## YCu2Ge2 [I4/mmm], structure optimized with r2SCAN
r2SCAN + spin-orbit coupling results
mean Fermi velocity: 8.36 ×10⁵ m/s

## Re3P4 [C2/m], r²SCAN geometry, b < c < a setting
r2SCAN + spin-orbit coupling results
mean Fermi velocity: 4.26 ×10⁵ m/s

## YNi2B2 [C2/c], r²SCAN geometry, b < c < a setting
r2SCAN + spin-orbit coupling results
mean Fermi velocity: 3.79 ×10⁵ m/s

## Nb4AlC3 [P63/mmc], r2SCAN structure
r2SCAN + spin-orbit coupling results
mean Fermi velocity: 4.22 ×10⁵ m/s